Computed values

formula  system  theory  remark  log10 of the rate of crossing the barrier in s⁻¹ (from the gas at 1 Torr, per free site, 400 °C)  log10 of the rate of crossing the barrier in s⁻¹ (from the gas at 1 Torr, per free site, 600 °C)  log10 of the rate of crossing the barrier in s⁻¹ (from the gas at 1 Torr, per free site, 800 °C)  log10 of the rate of crossing the barrier in s⁻¹ (from the gas at 1 Torr, per free site, 1000 °C)  log10 of the rate constant of crossing the barrier in s⁻¹ (from the adsorbed state, 400 °C)
H/Si(111)  reaction AsH3(g) + H* → AsH2* + H2(g) (exchange with a surface group; the two bonds swap partners) at a surface Si atom, 1.15 nm² cell  transition-state theory on HSE06-D3(BJ)//r2SCAN+rVV10  not checked against measurements  -10.1  -7.0  -5.0  -3.6  -2.4